Simulation summary

At the HSE06 level, cubic Sr₂CrTaO₆(100) (No. 225) (top layer Sr₂O₂, then CrTaO₄, from the bulk band edges) shows an ionization energy of 4.3 eV.
According to HSE06, monoclinic Zn₂Sn₂As₃P(100) (No. 5) (top layer half a plane of As, then ZnSn, from the bulk band edges) has an ionization energy of 5.3 eV.
At the HSE06 level, the (010) surface of ZrVO4 (C2/m) (ending in ZrVO4 over ZrVO4, from the bulk band edges) shows an ionization energy of 6.6 eV.
At the r2SCAN level, hexagonal PuH₃(0001) (No. 194) (top layer H, then PuH, from the bulk band edges) shows an ionization energy of 4.0 eV.
At the r²SCAN+rVV10 level, orthorhombic CsSmSiS₄(001) (No. 19) (top layer Cs, then S, from the bulk band edges) (remark: 4f levels left out) shows an ionization energy of 4.0 eV.
At the r2SCAN level, the (211) surface of Cu2InO4 (I41/a) (ending in O over O and InO, from the bulk band edges) shows an ionization energy of 5.7 eV.
According to r²SCAN+U, rhombohedral SrBiMnFeO₆(11-20) (No. 146) (top layer 2 O, then O, from the bulk band edges) has an ionization energy of 6.4 eV.
According to r2SCAN, tetragonal Np(P₂S₆)₂(100) (No. 88) (top layer PS, then S, from the bulk band edges) has an ionization energy of 6.6 eV.
At the r²SCAN+rVV10 level, the (110) surface of antifluorite Rb2S (Fm-3m) (ending in Rb2S over Rb2S, from the bulk band edges) shows an ionization energy of 3.6 eV.
At the HSE06 level, the (10-10) surface of YAl3Cl12 (P3112) (ending in 2 Cl over 2 Cl (out of YCl2), 2 Al, 2 Cl, 2 Cl, 2 Cl and Y2Cl6, from the bulk band edges) shows an ionization energy of 9.3 eV.
At the HSE06 level, rock-salt PbSe(210) (top layer half a plane of PbSe, then PbSe, from the bulk band edges) shows an ionization energy of 4.6 eV.
At the r²SCAN+rVV10 level, tetragonal AgCd₂InSe₄(001) (No. 121) (top layer half a plane of Cd, then 2 Se, from the bulk band edges) shows an ionization energy of 5.5 eV.
According to r²SCAN+rVV10, monoclinic Gd(NO₃)(OH)₂(10-1) (No. 4) (top layer half a plane of O, then N (out of NO), O (out of GdO), O, Gd (out of GdO), O (out of NO), H, H, half a plane of O and 2 O, from the bulk band edges) has an ionization energy of 8.5 eV.
According to HSE06, the (001) surface of ZnIn2SnSb4 (I-42m) (ending in half a plane of In over 2 Sb, from the bulk band edges) has an ionization energy of 4.5 eV.
According to HSE06, inverse spinel NiGa₂O₄(001) (No. 91) (top layer half a plane of Ga, then NiGaO₄, from the bulk band edges) has an ionization energy of 6.9 eV.
At the HSE06 level, the (101) surface of Cs2PSe5 (P-1) (ending in Cs over 3 Se, from the bulk band edges) shows an ionization energy of 4.7 eV.
At the HSE06 level, cubic antiperovskite Ca₃GeO(110) (top layer half a plane of Ca, then CaGeO, from the bulk band edges) (remark: The ionisation energy lies outside the usual range, so it may be wrong) shows an ionization energy of 1.7 eV.
According to r2SCAN, a (10-11)-oriented surface of hexagonal Y₂O₂(CN₂) (No. 194) (top layer O, then N, from the bulk band edges) has an ionization energy of 6.6 eV.
At the HSE06 level, orthorhombic BaLaAlO₄(001) (No. 19) (top layer La, then O, from the bulk band edges) shows an ionization energy of 5.1 eV.
At the r2SCAN level, tetragonal Zn₂SnSiAs₄(101) (No. 121) (top layer half a plane of Sn, then As, from the bulk band edges) shows an ionization energy of 4.7 eV.
According to HSE06, a (011)-oriented surface of triclinic LaNiO₂(O₂) (No. 2) (top layer O, then LaNi, from the bulk band edges) has an ionization energy of 6.1 eV.
According to HSE06, triclinic Na₄MoO₂N₂(2-21) (No. 2) (top layer Na (out of Na₄MoO₂), then N, Na₃MoO₂ (out of Na₄MoO₂) and N, from the bulk band edges) has an ionization energy of 4.5 eV.
According to HSE06, monoclinic SrSnSiS₄(011) (No. 11) (top layer SnS₂, then SrS, from the bulk band edges) has an ionization energy of 6.0 eV.
According to r2SCAN, hexagonal MoN₂(10-12) (No. 187) (top layer N, then MoN, from the bulk band edges) has an ionization energy of 5.3 eV.
At the HSE06 level, monoclinic K₂(OH)Br(001) (No. 11) (top layer K, then Br, from the bulk band edges) shows an ionization energy of 5.5 eV.
At the r²SCAN+rVV10 level, tetragonal CuIn₃P₂Te₂(114) (No. 115) (top layer CuIn₃P₂Te₂, then CuIn₃P₂Te₂, from the bulk band edges) shows an ionization energy of 4.8 eV.
According to HSE06, the (100) surface of Cu2InAlSeS3 (P1) (ending in S over Al, from the bulk band edges) has an ionization energy of 6.1 eV.
At the HSE06 level, tetragonal BeAl₂SiN₄(110) (No. 121) (top layer Al₂N₂, then BeSiN₂, from the bulk band edges) shows an ionization energy of 6.5 eV.
According to HSE06, a (20-1)-oriented surface of monoclinic Bi₂O₂(SO₄) (No. 15) (top layer O, then 2 O, from the bulk band edges) has an ionization energy of 7.2 eV.
At the HSE06 level, tetragonal Cu₂InGaTe₄(101) (No. 82) (top layer Te, then In, from the bulk band edges) shows an ionization energy of 5.2 eV.
At the r2SCAN level, monoclinic GdBiO₄(10-1) (No. 14) (top layer half a plane of O, then 2 O, half a plane of O and Bi, from the bulk band edges) shows an ionization energy of 7.0 eV.
According to HSE06, chalcopyrite BeGeAs₂(101) (top layer half a plane of As, then Be, from the bulk band edges) has an ionization energy of 4.9 eV.